BaCdBiH [No. 129]
functional: rev-vdW-DF2
remark: doubtful: it includes the strain energy of another functional's geometry
energy of formation: -0.6 eV/atom

CdSbP [No. 160]
functional: hybrid DFT (HSE06)
energy of formation: 0.2 eV/atom

In2SeS [P2/m], 1 + 1 superlattice
functional: DFT-PBEsol
remark: doubtful: it relaxed to a cell whose proportions differ from the given one's by over 8%
energy of formation: -0.5 eV/atom

Fe4Ni2AlGa [No. 115], (1,1) superlattice
functional: DFT-PBEsol
energy of formation: -0.2 eV/atom

BaS3 (barium trisulfide) [No. 41]
functional: PET-MAD-S 1.6 (machine-learned potential)
energy of formation: -1.3 eV/atom

InSb2Te4, sheet
functional: MACE-MPA-0 (machine-learned potential)
remark: doubtful: it includes the strain energy of another functional's geometry
energy of formation: -0.2 eV/atom

Pd5Pt5Ru2 [No. 47], (1,1) superlattice
functional: DFT-PBEsol
energy of formation: 0.0 eV/atom

BaCaPt4Bi2Sb2 [No. 11], (2,2) superlattice
functional: PET-MAD-S 1.6 (machine-learned potential)
energy of formation: -0.8 eV/atom

LaCo2BC [I4mm]
functional: DFT-PBEsol
energy of formation: -0.4 eV/atom

Ti2Au [I4/mmm]
functional: RPA@r2SCAN
energy of formation: -0.4 eV/atom

CaMgNbN3 [C2]
functional: DFT (r2SCAN)
energy of formation: -1.3 eV/atom

ZrGeO4 (zirconium orthogermanate) [No. 65]
functional: RPA@r2SCAN
energy of formation: -2.7 eV/atom

Ag8InSbBi2 [P-4m2], 1 + 1 superlattice
functional: r2SCAN+D3(BJ)-ATM
energy of formation: 0.1 eV/atom

Cu2C2N2SeS [P3m1], 1 + 1 superlattice
functional: DFT-PBEsol
energy of formation: 0.2 eV/atom

NbAg [No. 67]
functional: DFT (LDA)
remark: doubtful: it includes the strain energy of another functional's geometry
energy of formation: 0.1 eV/atom

Li2Nb2FeRuPb2 [No. 115], (1,1) superlattice
functional: DFT-PBEsol
energy of formation: 0.0 eV/atom

cubic lanthanum aluminium oxide [No. 221]
functional: DFT (LDA)
energy of formation: -3.7 eV/atom
experiment: La2Al2O6 (R-3c): formation enthalpy -3588 kJ/mol (298 K)

MgLa2CN [No. 65], (1,1) superlattice
functional: PET-OMAD-S (machine-learned potential)
energy of formation: -0.4 eV/atom

ordered Mo0.5W0.5Fe3 [No. 12], (2,2) superlattice
functional: PET-OMat-S (machine-learned potential)
energy of formation: 0.1 eV/atom

CaLaTe2 [No. 123]
functional: DFT-PBEsol
energy of formation: -1.6 eV/atom

MoWPt4 [Pmmn], 2 + 2 superlattice
functional: WC
remark: doubtful: it includes the strain energy of another functional's geometry
energy of formation: -0.4 eV/atom

Hf4Cr2ZnCd [Pmmm], 2 + 2 superlattice
functional: DFT (r2SCAN)
energy of formation: 0.0 eV/atom

YZn2Ga2 [P4/nmm]
functional: PET-MAD-S 1.6 (machine-learned potential)
energy of formation: -0.5 eV/atom

SrRh2B2 [No. 70]
functional: SevenNet-l3i5 (machine-learned potential)
energy of formation: -0.6 eV/atom